With r2SCAN+rVV10, we obtain for a (010)-oriented surface of IrPZr2 (P2_1/m) (5.7 Å thick film) (remark: doubtful: it includes the strain energy of another functional's geometry) a surface energy of 2.19 J/m2.

With r2SCAN, we obtain for a (001)-oriented surface of Ge4Ir (Ccce) (8.5 Å thick film) a surface energy of 1.12 J/m2.

Calculations on a (11-20)-oriented surface of AsAuSr (P-6m2) (4.4 Å thick film) with optPBE-vdW (remark: doubtful: it includes the strain energy of another functional's geometry) yield a surface energy of 0.83 J/m2.

Calculations on a (100)-oriented surface of Cu5Mg (C2/m) (3.9 Å thick film) with PET-OMAD-S (machine-learned potential) yield a surface energy of 1.90 J/m2.

With r2SCAN+SOC, we obtain for the (100) surface of CeS2 (P4/nmm) (4.0 Å film) (remark: doubtful: it includes the strain energy of another functional's geometry) a surface energy of 0.12 J/m2.

With PBEsol, we obtain for a (11-20)-oriented surface of AuNSr2 (R3m) (3.8 Å thick film) a surface energy of 0.54 J/m2.

Calculations on the (010) surface of TiRu6Si5 (Cmmm) (12.4 Å film) with PBEsol yield a surface energy of 1.86 J/m2.

Calculations on a (11-20)-oriented surface of RhSr2Zn (R3m) (6.5 Å thick film) with PBEsol yield a surface energy of 0.75 J/m2.